Computed values

Calculations on an O atom (bonded to 3 In at 2.06 to 2.14 Å) in amorphous In-Ga-Zn oxide (In:Ga:Zn = 3:1:1) (defect-free, quenched sample 1) with LAK on r2SCAN geometries (remark: such values missed their lab check; a learned potential made the glass) yield a NQCC C_Q for ¹⁷O of 4.55 MHz.
Calculations on an O atom (bonded to 1 In and 3 Zn; to 2 In and 2 Zn without the defect; 3.21 Å from the defect) at an O vacancy holding two H (charge 0; as two H on metals; the missing O was bonded to 1 In, 1 Ga and 2 Zn; nearest metals Ga at 1.9 Å, Zn at 2.1 Å, Zn at 3.1 Å, In at 3.3 Å and In at 3.4 Å) in a-InGaZnO4 (cooling rate 270 K/ps) with LAK on r2SCAN geometries (remark: such values missed their lab check; a learned potential made the glass; includes a lasting rearrangement of the glass) yield a NQCC C_Q for ¹⁷O of 1.75 MHz.
Calculations on an O atom (bonded to 3 In and 1 Ga; to 2 In, 1 Ga and 1 Zn without the defect; 2.55 Å from the defect) at an O vacancy holding two H (charge 0; as two H on metals; the missing O was bonded to 3 In and 1 Zn; nearest metals In at 2.0 Å, In at 2.2 Å, In at 2.3 Å, Zn at 3.1 Å and Ga at 3.6 Å) in amorphous multicomponent oxide with In, Ga and Zn cations in a mole ratio of 2:1:1 with DFT (r2SCAN) (remark: such values missed their lab check; a learned potential made the glass) yield a NQCC C_Q for ¹⁷O of 2.38 MHz and an electric field gradient asymmetry parameter of 0.76.
With LAK on r2SCAN geometries, we obtain for an O atom (bonded to 2 In and 1 Ga; to 3 In and 1 Ga without the defect; 2.38 Å from the defect) at interstitial H (charge -1; as a hydroxyl; nearest metals Ga at 2.4 Å, Ga at 2.5 Å, In at 2.7 Å, Ga at 2.8 Å and In at 3.0 Å) in amorphous In-Ga oxide (In:Ga = 3:1) (remark: such values missed their lab check; a learned potential made the glass; it may ionize in a larger cell; metals trap two of the electrons, and in HSE06 such forms are almost never as stable as charge +1; includes a lasting rearrangement of the glass; the sign means little, as η is near 1) a NQCC C_Q for ¹⁷O of -2.61 MHz.
Calculations on an O atom (bonded to 2 In and 2 Zn at 2.00 to 2.40 Å) in amorphous multicomponent oxide with In, Ga and Zn cations in a mole ratio of 1:1:2 (sample 2, generated by quenching, no defect introduced) with DFT (r2SCAN) (remark: such values missed their lab check; a learned potential made the glass) yield a NQCC C_Q for ¹⁷O of -2.19 MHz and an electric field gradient asymmetry parameter of 0.40.
Calculations on an O atom (bonded to 4 Zn; 3.48 Å from the defect) at an O vacancy holding one H (charge +1; as H on metal; the missing O was bonded to 4 Zn; nearest metals Zn at 1.9 Å, Zn at 2.0 Å, Zn at 2.0 Å, Zn at 2.8 Å and Zn at 3.1 Å) in amorphous In-Zn oxide (In:Zn = 1:5) with HSE06 on r2SCAN geometries (remark: such values missed their lab check; a learned potential made the glass) yield a NQCC C_Q for ¹⁷O of 1.37 MHz.
Calculations on an O atom (bonded to 4 In at 2.14 to 2.51 Å) in amorphous In2O3 (defect-free, quenched sample 2) with DFT (r2SCAN) (remark: such values missed their lab check; a learned potential made the glass) yield a NQCC C_Q for ¹⁷O of 3.10 MHz and an electric field gradient asymmetry parameter of 0.37.
With LAK on r2SCAN geometries, we obtain for an O atom (bonded to 1 In, 1 Ga and 2 Zn at 1.86 to 2.20 Å) (the higher in coupling of 2 such) in amorphous In-Ga-Zn oxide (In:Ga:Zn = 2:1:3) (defect-free, quenched sample 2) (remark: such values missed their lab check; a learned potential made the glass) a NQCC C_Q for ¹⁷O of 2.45 MHz.
With LAK on r2SCAN geometries, we obtain for an O atom (bonded to 3 In and 1 Zn; 2.88 Å from the defect) at an O vacancy holding two H (charge 0; as two H on metals; the missing O was bonded to 3 In and 1 Zn; nearest metals In at 2.1 Å, In at 2.1 Å, In at 2.1 Å, In at 3.3 Å and In at 3.8 Å) in amorphous multicomponent oxide with In, Ga and Zn cations in a mole ratio of 4:1:1 (remark: such values missed their lab check; a learned potential made the glass; includes a lasting rearrangement of the glass) a NQCC C_Q for ¹⁷O of 4.40 MHz.
With LAK on r2SCAN geometries, we obtain for an O atom (bonded to 4 In; 3.06 Å from the defect) at an O vacancy holding two H (charge 0; as two H on metals; the missing O was bonded to 3 In and 1 Ga; nearest metals Ga at 1.9 Å, In at 2.3 Å, In at 2.3 Å, In at 2.4 Å and In at 3.5 Å) in amorphous multicomponent oxide with In, Ga and Zn cations in a mole ratio of 5:1:3 (remark: such values missed their lab check; a learned potential made the glass) a NQCC C_Q for ¹⁷O of -2.01 MHz.
Calculations on an O atom (bonded to 3 Ga; 2.65 Å from the defect) at interstitial H (charge -1; as H on metal; nearest metals Ga at 1.6 Å, Ga at 2.5 Å, Ga at 2.6 Å, Ga at 2.8 Å and Ga at 3.7 Å) in amorphous Ga2O3 (a-Ga2O3) with HSE06 on r2SCAN geometries (remark: such values missed their lab check; a learned potential made the glass; usually not the lowest form at this charge; includes a lasting rearrangement of the glass) yield a NQCC C_Q for ¹⁷O of 6.37 MHz.
With LAK on r2SCAN geometries, we obtain for an O atom (bonded to 1 In and 2 Ga at 1.84 to 2.17 Å) in amorphous In-Ga-Zn oxide (In:Ga:Zn = 2:2:1) (defect-free, quenched sample 7) (remark: such values missed their lab check; a learned potential made the glass) a NQCC C_Q for ¹⁷O of 4.95 MHz.
With DFT (r2SCAN), we obtain for an O atom (bonded to 2 In and 2 Zn; 3.60 Å from the defect) at an O vacancy (charge +2; the missing O was bonded to 4 In; nearest metals In at 2.0 Å, In at 2.3 Å, In at 2.4 Å, In at 2.4 Å and Ga at 3.3 Å) in amorphous multicomponent oxide with In, Ga and Zn cations in a mole ratio of 3:1:2 (remark: such values missed their lab check; a learned potential made the glass; includes a lasting rearrangement of the glass) a NQCC C_Q for ¹⁷O of 2.24 MHz and an electric field gradient asymmetry parameter of 0.38.
With HSE06 on r2SCAN geometries, we obtain for an O atom (bonded to 3 Ga at 1.90 to 1.95 Å) in amorphous gallium-zinc oxide (1:1 Ga:Zn) (sample 2, generated by quenching, no defect introduced) (remark: such values missed their lab check; a learned potential made the glass) a NQCC C_Q for ¹⁷O of 6.30 MHz.
With LAK on r2SCAN geometries, we obtain for an O atom (bonded to 1 Ga and 2 Zn; 3.31 Å from the defect) at an O vacancy holding one H (charge -1; as H on metal; the missing O was bonded to 1 Ga and 3 Zn; nearest metals Zn at 1.4 Å, Zn at 1.4 Å, Zn at 1.6 Å, Zn at 3.4 Å and Zn at 3.4 Å) in amorphous multicomponent oxide with In, Ga and Zn cations in a mole ratio of 1:3:6 (remark: such values missed their lab check; a learned potential made the glass; metals trap two of the electrons, and in HSE06 such forms are almost never as stable as charge +1) a NQCC C_Q for ¹⁷O of 4.93 MHz.